Simulation summary

α-cristobalite SiO2(101) slab bearing 4.9 single silanols (≡Si-OH) per square nanometer of surface, band of the skeletal bend at C bonded to three C and N (mixed with the skeletal bend at Mo bonded to three N and O; rock of CH3 bonded to C; one mode per cell) at the reacting site after the step O-H* + Mo(NtBu)2(NMe2)2 → O-Mo(NtBu)2(NMe2)* + HNMe2, 1.6 nm² cell
functional: r2SCAN+rVV10
remark: such values missed their lab check in r2SCAN+rVV10; the product may have lower forms
wave number (harmonic): 467 cm⁻¹
harmonic wavenumber after deuteration (H → D): 418 cm⁻¹

uncovered (111) face of iridium, band of the skeletal bend at C bonded to three Ir and O (mixed with the antisymmetric Ir-C stretch of C bonded to three Ir and O; skeletal bend at Ir bonded to C and 9 Ir; one mode per cell) at the reacting site after the step CoCp(CO)2 → Co(C5H5)(CO)* + CO*, 1.0 nm² cell
functional: r2SCAN+rVV10
remark: such values missed their lab check in r2SCAN+rVV10; the product may have lower forms
wave number (harmonic): 326 cm⁻¹
harmonic wavenumber after deuteration (H → D): 326 cm⁻¹

bare Mo(110), band of the symmetric Mo-C stretch of CH3 bonded to three Mo (one mode per cell) at the reacting site after the step InMe3 → InMe2* + Me*, 1.1 nm² cell
functional: rev-vdW-DF2
remark: such values missed their lab check in r2SCAN+rVV10; the product may have lower forms
wave number (harmonic): 401 cm⁻¹

4H-carborundum (P6_3mc, #186), vanadium at the silicon position adjacent to antisite carbon on the silicon sublattice, 4H polytype, charge 0, C1 symmetry, local vibrational mode: the highest of 6, mostly of atoms other than the defect's C, in a phonon gap
functional: PBEsol at r2SCAN's lattice
remark: its lab check passed, but had no case like this
harmonic mode frequency ω (96-site supercell, Brillouin zone sampled at one point): 717 cm⁻¹

HfZrO4 (Pc), C on O's site next to Si on Hf's site, polar orthorhombic phase, Hf and Zr in alternate (001) planes, charge +2, at a 4-fold site of O, C1 symmetry, local vibrational mode: the 2nd highest of 3, mainly a stretch of O-Si
functional: PBEsol at r2SCAN's lattice
remark: its lab check passed, but had no case like this; may lie within the host's longitudinal optical band
wave number within the harmonic approximation: 797 cm⁻¹

hydroxylated m-HfO2(001) surface at a bridging OH coverage of 7.6 nm⁻², band of the rock of CH3 bonded to Si (the 3rd highest in wavenumber of 3 such; one mode per cell) at the reacting site after the step O-H* + SiMe3(NMe2) → O-SiMe3* + HNMe2, 1.1 nm² cell
functional: r2SCAN+rVV10
remark: such values missed their lab check in r2SCAN+rVV10; the product may have lower forms
wave number (harmonic): 670 cm⁻¹
harmonic wavenumber after deuteration (H → D): 504 cm⁻¹

β-Si3N4(0001) with surface densities of 6.0 nm⁻² for NH2 and 6.0 nm⁻² for NH, band of the N-H stretch of weakly hydrogen-bonded NH bonded to two Si (2 modes per cell) at the reacting site before the step N-H* + SiHCl3 → N-SiHCl2* + HCl, 1.5 nm² cell
functional: PBEsol
remark: such values missed their lab check in r2SCAN+rVV10
intensity-weighted mean harmonic frequency: 3162 cm⁻¹

bare GaAs(110) surface, band of the torsion of CH3 bonded to N (one mode per cell) at the reacting site after the step SiMe3(NMe2) → SiMe3* + NMe2*, 1.4 nm² cell
functional: PBEsol
remark: the product may have lower forms
wave number (harmonic): 288 cm⁻¹

Si(001)-(2×1):Cl surface, band of the symmetric Si-Cl stretch of Cl bonded to Si (mixed with the Ge-Si stretch of Si bonded to three Cl and Ge; one mode per cell) at the reacting site after the step SiCl2(g) + Cl* → SiCl3* (at a surface Ge atom next to Ge), 2.4 nm² cell
functional: rev-vdW-DF2
remark: the product may have lower forms
wave number (harmonic): 489 cm⁻¹

AlN(10-10), with one NH2 on each top Al and one H on each top N, band of the bend of NH bonded to three Al (the 4th highest in wavenumber of 4 such; 2 modes per cell) at the reacting site before the step N-H* + N-Hf(NH2)3* → (N)2Hf(NH2)2* + NH3 (earlier: HfCl4 binds at N-H and loses Cl as HCl, then NH3 replaces the grafted group's Cl with NH2, releasing HCl (three times)), 0.9 nm² cell
functional: r2SCAN+rVV10
intensity-weighted mean harmonic frequency: 887 cm⁻¹
harmonic wavenumber after deuteration (H → D): 722 cm⁻¹

uncovered (111) face of rhodium, band of the skeletal bend at C bonded to Co, O and three Rh (mixed with the antisymmetric Co-C stretch of CH bonded to two C and Co; antisymmetric Rh-C stretch of C bonded to Co, O and three Rh; one mode per cell) at the reacting site after the step CoCp(CO)2 → Co(C5H5)(CO)* + CO*, 1.0 nm² cell
functional: r2SCAN+rVV10
remark: such values missed their lab check in r2SCAN+rVV10; the product may have lower forms
wave number (harmonic): 365 cm⁻¹
harmonic wavenumber after deuteration (H → D): 355 cm⁻¹

alpha-germanium, substitutional arsenic impurity adjacent to a substitutional aluminum impurity (As_Ge–Al_Ge), at the measured lattice, charge 0, C3v symmetry, local vibrational mode: the 2nd highest of 2, mainly a stretch of As-Al
functional: r2SCAN
wave number within the harmonic approximation: 347 cm⁻¹
harmonic mode frequency ω (64-site supercell, Brillouin zone sampled at one point): 347 cm⁻¹

hydroxylated α-Al2O3(0001), with 15.3 bridging OH per nm², band of the symmetric N-C stretch of CH3 bonded to N (mixed with the bend of OH bonded to two Al; rock of CH3 bonded to N; one mode per cell) at the reacting site after the step O-H* + SiMe2(NMe2)2 → O-SiMe2(NMe2)* + HNMe2, 1.4 nm² cell
functional: rev-vdW-DF2
remark: such values missed their lab check in r2SCAN+rVV10; the product may have lower forms
wave number (harmonic): 958 cm⁻¹

zinc-blende indium monophosphide, interstitial phosphorus (P_i), charge +1, Cs symmetry, local vibrational mode: the 3rd highest of 7 found about its light atoms, mostly of atoms other than the defect's P
functional: HSE06 at r2SCAN's lattice
harmonic mode frequency ω (64-site supercell, Brillouin zone sampled at one point): 379 cm⁻¹

zircon-type ZrSiO4, vacant silicon site adjacent to phosphorus at the silicon position (Va_Si–P_Si), charge -3, Cs symmetry, local vibrational mode: the only one
functional: r2SCAN
remark: its lab check passed, but had no case like this; may lie within the host's longitudinal optical band
wave number within the harmonic approximation: 1138 cm⁻¹

MgO (Fm-3m), B on Mg's site next to a vacancy of O, charge +2, Cs symmetry, local vibrational mode: the highest of 4
functional: HSE06 at r2SCAN's lattice
remark: its lab check passed, but had no case like this
wave number within the harmonic approximation: 1188 cm⁻¹

hexagonal lanthanum sesquioxide, silicon at the lanthanum position (Si_La), charge -1, Cs symmetry, local vibrational mode: the 2nd highest of 2
functional: RPBE at r2SCAN's lattice
remark: its lab check passed, but had no case like this; the structure may be metastable in r2SCAN
wave number within the harmonic approximation: 632 cm⁻¹

zinc-blende aluminium arsenide, silicon at the aluminum position adjacent to oxygen at the arsenic position (Si_Al–O_As), charge 0, C3v symmetry, local vibrational mode: the 7th highest of 8, shared by the defect's O and Si, in a phonon gap
functional: r2SCAN
remark: its lab check passed, but had no case like this
wave number within the harmonic approximation: 272 cm⁻¹
harmonic frequency ω with the defect oxygen atom labeled as ¹⁸O instead of ¹⁶O: 267 cm⁻¹
harmonic wavenumber for ²⁸Si → ³⁰Si isotopic substitution at the Si atom of the defect: 268 cm⁻¹

bare Ru(0001), band of the bend of CH bonded to two C and Ru (mixed with the skeletal bend at Ru bonded to 10 C; skeletal bend at CH bonded to two C and two Ru; the 6th highest in wavenumber of 6 such; one mode per cell) at the reacting site after the step RuCp2 → C10H9Ru* + H* (RuCp2 dissociates at a C-H bond of a ring), 1.0 nm² cell
functional: r2SCAN+rVV10
remark: such values missed their lab check in r2SCAN+rVV10; the product may have lower forms
wave number (harmonic): 804 cm⁻¹

2H-tungsten(IV) selenide (P6_3/mmc, #194), phosphorus at the selenium position adjacent to oxygen at the selenium position (P_Se–O_Se), 2H polytype, at the measured lattice, charge 0, C1 symmetry, local vibrational mode: the 5th highest of 7, mainly a stretch of W-P
functional: r2SCAN
wave number within the harmonic approximation: 352 cm⁻¹

tetragonal SrTiO3 (I4/mcm), vacancy of Sr next to interstitial H, charge -1, Cs symmetry, local vibrational mode: the 2nd highest of 2, a bend or wag of H across its bond to O
functional: r2SCAN
remark: the perfect host has unstable modes in r2SCAN
wave number within the harmonic approximation: 890 cm⁻¹
harmonic LVM frequency with one ¹⁶O located 0.97 Å from the defect H replaced by ¹⁸O: 886 cm⁻¹

amorphous InGaZnO4 surface carrying 6.9 × 10¹⁴ OH/cm², band of the rock of CH3 bonded to C (mixed with the skeletal bend at Al bonded to C and three O; the 4th highest in wavenumber of 4 such; one mode per cell) at the reacting site before the step O-AlMe(OiPr)* + H2O → O-Al(OH)(OiPr)* + CH4 (earlier: AlMe2(OiPr) monomer binds at O-H and loses Me as CH4), 1.2 nm² cell
functional: PBEsol
remark: such values missed their lab check in r2SCAN+rVV10; one small patch, and a learned potential made the glass
wave number (harmonic): 436 cm⁻¹

2H-MoS2 (P63/mmc), Ta on Mo's site next to interstitial H, 2H polytype, at the measured lattice, charge 0, C2v symmetry, local vibrational mode: the highest of 4
functional: RPBE
wave number within the harmonic approximation: 1551 cm⁻¹

half a monolayer of O in threefold-hollow sites on W(110), 2×1, band of the skeletal bend at N bonded to two C and two W (mixed with the rock of CH3 bonded to N; symmetric W-N stretch of N bonded to two C and two W; the higher in wavenumber of 2 such; one mode per cell) at the reacting site after the step SiMe3(NMe2) → SiMe3* + NMe2*, 1.1 nm² cell
functional: r2SCAN+rVV10
remark: such values missed their lab check in r2SCAN+rVV10; the product may have lower forms
wave number (harmonic): 540 cm⁻¹
harmonic wavenumber after deuteration (H → D): 461 cm⁻¹